DFT results

r²SCAN gives a (110)-oriented surface of L12 Cu₃Zn (top layer 2 Cu, then CuZn) an E_vac − EF of 4.36 eV.